Calculated properties

Crystal	Symmetry	Theory	Remark	Largest atomic magnetic moment [μ_B]	Saturation magnetic polarisation J_s [T]	Unsigned degree of spin polarisation at E_F [%]	Energy of the lowest non-ferromagnetic order relative to the ferromagnetic state [meV per magnetic atom]
Mn3CuAu	P4/nmm	DFT-r2SCAN	-	3.94	0.00	0.0	-321
orthorhombic Ca₃Cu₂FeN₄	Pmmm	DFT-r2SCAN	-	2.07	0.00	0.0	-192.7
Ba5TlGe2	I4/mcm	DFT-r2SCAN	-	0.45	0.03	62	6
cubic Yb₃InN	Pm-3m	DFT-r2SCAN	the magnetic order is undecided	0.42	0.00	0.0	-3